Simulation summary

| Compound | Symmetry | Theory | Result |
|---|---|---|---|
| AlB2-type TaB2 | P6/mmm | r²SCAN | Ta-site Vzz 9.60 ×10²¹ V/m²; quadrupole asymmetry parameter for tantalum 0.00; absolute value of the nuclear quadrupole coupling constant of tantalum 736 MHz; max. NQR freq. (Ta) 158 MHz; B-site Vzz 0.02 ×10²¹ V/m² |
| C16H9NO6 | Pc | r²SCAN+rVV10 shifted to the HSE06 gap | refractive index extrapolated to infinite wavelength 1.90; high-frequency relative permittivity 3.61; real part of the complex refractive index at 589 nm 2.02; optical birefringence (λ → ∞) 0.268; birefringence value (Δn) at λ = 589 nm 0.306; absorption threshold for vertical transitions at α = 1 μm⁻¹ 2.71 eV |
| IrAgTl2Cl6 | Fm-3m | HSE06 | computed electronic band gap 2.19 eV |
| Ga5RuNi4 | P4/mmm | r²SCAN | Re(ε) at 633 nm -0.74; absorptive part ε2 of the complex permittivity for 633 nm light 14 |
| Pd8LaSr3 | R3m | r²SCAN | optical reflectivity R at 450 nm 45 %; optical reflectivity R at 550 nm 55 %; optical reflectivity R at 633 nm 60 %; optical reflectivity R at 650 nm 59 % |
| Ca4GeAs | P4/mmm | r²SCAN | 4p-projected electron count per As site in the occupied bands 5.0; centre of gravity of the occupied As 4p states with respect to the Fermi energy -3.16 eV |
| BaGeS3 | P2_1/c | r²SCAN+rVV10 | effective mass of conduction electrons along a direction inclined 3° to the reciprocal lattice vector a* 0.47 m_0; electron effective mass at 3° from the c axis 1.3 m_0; b-axis electron effective mass 4.1 m_0 |
| RhKP4O12 | C2/m | r²SCAN shifted to the HSE06 gap | absorption threshold for vertical transitions at α = 1 μm⁻¹ 4.11 eV; computed onset energy in excess of the band gap Eg 0.06 eV; absorption threshold for vertical transitions at α = 10 μm⁻¹ 6.13 eV; α_direct at λ = 589 nm 0.00 per μm; theoretical maximum power conversion efficiency of a 0.5 μm thick solar cell from direct absorption 0.0 % |